First-principles data

According to r2SCAN, tetragonal GdGa6 [P4/nbm] has a net magnetic moment μ of 0.0 Bohr magnetons per atom.